{"formula": "RbHg2BSe4", "sg": "I222", "xc": "r2SCAN+rVV10", "band centre from the valence band top (filled shells, Se 4p) [eV]": -2.17}
{"formula": "SrCeAsP", "sg": "No. 160", "xc": "r2SCAN+rVV10", "band centre from the valence band top (filled shells, As 4p) [eV]": -1.09, "electrons per atom (filled shells, P 3p)": 4.1, "band centre from the valence band top (filled shells, P 3p) [eV]": -1.27}